Simulation summary

crystal; space group; case; functional; remark; result
quartz (SiO2); P3_221, trigonal; K_i center, total magnetic moment 1 μB for q = 0 and 0 μB for q = -1, metastable configuration at q = -1; r²SCAN; "one charge is never the lowest (negative U); such barriers missed their lab check, and real ones can be far lower"; classical capture barrier from the configuration-coordinate curves (electron capture at charge 0) 0.20 eV
the gas-phase dissociative ionization e⁻ + BCl3(AsH3) → BCl3 + AsH3⁺ + 2 e⁻; -; -; PBE0-D3(BJ)//ωB97X-D3(BJ); not checked against measurements; thermochemical threshold energy at 0 K 9.75 eV
the gas-phase ion-pair formation e⁻ + TiCl3(NEtMe) → TiCl3⁻ + NEtMe⁺ (rearranged) + e⁻; -; -; ωB97M-V//ωB97X-D3(BJ); "not checked against measurements; far from the other functionals"; thermochemical threshold energy at 0 K 5.91 eV
a free-standing (110) film of 8 cation layers cut from cubic (fluorite, Fm-3m) CeO2; -; with 2 HF taken up on each face per 42 Å² cell; one-shot HSE06 on r²SCAN+rVV10 orbitals and geometries; "this method missed its lab check; sensitive to the arrangement of H; the k-mesh can miss a band edge"; "ionisation energy (from the bulk band edge, face with the higher vacuum level) 9.23 eV; ionisation energy (from the bulk band edge, face with the lower vacuum level) 7.33 eV"
gaseous NH2Br; -; name: bromoamine; CCSD(T)//ωB97X-D3(BJ); -; vertical ionization energy 10.01 eV
gaseous W(CO)5(N2); -; name: pentacarbonyl(dinitrogen)tungsten; ωB97M-V without VV10//ωB97X-D3(BJ); -; dipole moment 2.03 D
amorphous InGaZnO4 (cooled at 270 K/ps); -; Ga atom (bonded to 5 O at 1.84 to 2.15 Å) (the lower in coupling of 2 such), defect-free, quenched sample 3; r²SCAN with semicore states; "such values missed their lab check; a learned potential made the glass"; quadrupole coupling C_Q of ⁷¹Ga -17.7 MHz
non-crystalline In–Ga–Zn oxide with [In]:[Ga]:[Zn] = 3:1:1; -; "O atom (bonded to 3 In and 1 Zn; 2.90 Å from the defect) at an O vacancy (charge 0; the missing O was bonded to 2 In and 2 Zn; nearest metals In at 1.8 Å, Zn at 2.0 Å, Zn at 2.1 Å, In at 2.4 Å and Zn at 3.2 Å)"; LAK on r²SCAN geometries; "such values missed their lab check; a learned potential made the glass"; quadrupole coupling C_Q of ¹⁷O 1.86 MHz